First-principles data

We ran r2SCAN meta-GGA on RhCo$_5$Sc$_6$ (space group #65) and found that its net magnetization is 0.019 T and its spin polarization at E$_F$ is 12 %.